Calculated properties

CuBSeS (I212121), 1 + 1 superlattice
functional: PBEsol
longitudinal speed of sound in a polycrystal: 6.094 km/s
transverse speed of sound in a polycrystal: 3.350 km/s
elastic Debye temperature: 449.7 K